DFT results

Crystal & Symmetry & Case & Functional & Remark & Result \\
\hline
clean tungsten (110) surface & - & reaction SiMe3(NMe2) → C5H14NSi* + H* (by C-H scission; SiMe3(NMe2) = (dimethylamino)trimethylsilane), 1.13 nm² surface unit cell & r²SCAN+rVV10 & - & C-H distance at the transition state (a bond that the reaction breaks) 1.39 Å; lower bound on the transition state's imaginary frequency 943 cm-1; zero-point correction to the transition-state energy (relative to the separated reactants) -0.12 eV \\
amorphous SiO2 with 4.1 F per nm² & - & ligand transfer F* + BCl3 → Cl* + BFCl2, which hands Cl to a top Si atom (originally bonded to 3 O and 1 F), 1.45 nm² cell & HSE06-D3(BJ)//r²SCAN+rVV10 & not checked against measurements; one patch of a glass that a learned potential made & adsorption energy before reaction (negative if bound) -0.52 eV; reaction energy (from the separated reactants to the separated products) -0.07 eV; reaction energy (from the separated reactants to the adsorbed products, before desorption) -0.27 eV; desorption energy of the gaseous product 0.20 eV \\
PdBaAs$_{2}$ & #63 & r2SCAN cell and atomic positions, with b > a > c & r²SCAN+SOC & - & ballistic conductance per area (across the (111) plane) 0.375 ×10¹⁵ S/m² \\
clean ruthenium (0001) surface & - & reaction Ti(NMe2)4 → C8H23N4Ti* + H* (by C-H scission; Ti(NMe2)4 = tetrakis(dimethylamido)titanium) at a full inhibitor layer of butanethiol (bound by BuSH → C4H9S* + ½ H2; 5.7 per nm²), less one molecule per cell,, 1.57 nm² surface unit cell & r²SCAN+rVV10 & not checked against measurements; a product has no bond to the surface, and might desorb & reaction energy (from the separated reactants to the adsorbed products) 0.34 eV \\
the gas-phase dissociative ionization e⁻ + SiF2(OSiH3) → SiF(OSiH3) + F⁺ + 2 e⁻ & - & - & B2GP-PLYP-D3(BJ)//ωB97X-D3(BJ) & not checked against measurements & thermochemical threshold energy at 0 K 21.95 eV \\
a-MgSiO$_{3}$ & - & reaction Si-O + HF → Si-F + H-O of one molecule with one Si-O bond, at one 1.61 Å bond picked as typical, with the attacked Si bonded to 4 O, and the leaving O to 2 Si and 1 Mg at angles of 126° and 130° to the bond, with the molecule beside it, before it reacts & r²SCAN+rVV10 & a learned potential made the glass; other bonds change too & distance from the attacked Si to the leaving O 1.61 Å; distance from the attacked Si to the molecule's F 3.28 Å; distance from the molecule's F to the transferred H 1.20 Å; distance from the leaving O to the transferred H 3.31 Å \\
ZnGaInO$_{4}$ & #10 & complex formed by hydrogen at an interstitial site and a tin-on-gallium substitution, ordered-cation model, N↑ − N↓ equivalent to 1 μB at q = +1 and 0 μB at q = 0, q = 0 not in its lowest-energy configuration but a metastable one & DD-r²SCAN & one charge is never the lowest (negative U); the pair isn't bound at some charges; one vibration describes it poorly; from an extrapolated curve; such values missed their lab check & Huang Rhys factor (charge 0, from the geometry of charge +1) 41 \\
polar orthorhombic (Pca21) HfO2 with Gd on 12.5% of the cation sites and compensating vacancies on 3.12% of the O sites & - & stress-free, one quasi-random Hf28Gd4O62 cell, uniform polarization reversal with oxygen crossing the cation planes, through Pbcm & r²SCAN+rVV10 & - & mean travel of the anions relative to the cations 0.754 Å; effective charge of an anion over its travel -2.02 e \\
Σ21 (541)[-111] symmetric tilt grain boundary in diamond-cubic Si & - & - & PBEsol & not checked against measurements; may depend on the cell's size & grain boundary energy 0.494 J/m² \\
SiH$_{3}$N(CH$_{3}$)$_{2}$_ads → SiH$_{2}$N(CH$_{3}$)$_{2}$_ads + H_ads on silicon-terminated NiSi$_{2}$(111) & - & - & r²SCAN+rVV10//rev-vdW-DF2 & not checked against measurements & reaction energy (each species adsorbed separately) -0.59 eV \\
B3 AlAs & - & phosphorus at an interstitial site, using elemental reference phases for the atomic chemical potentials & HSE06 & a lower state may be missing; the guest may have taken a host atom's site; not checked against measurements & formation energy with Fermi level at valence band top (charge +1) 2.30 eV \\
CH$_{3}$Br adsorbed on the Si-terminated Mo$_{3}$Si(110) surface & - & - & detailed balance with unit sticking on rev-vdW-DF2 & this method missed its lab check on binding energies & log10 of the desorption rate constant in s⁻¹ (200 °C) 9.5; log10 of the desorption rate constant in s⁻¹ (300 °C) 10.4; log10 of the desorption rate constant in s⁻¹ (400 °C) 11.0 \\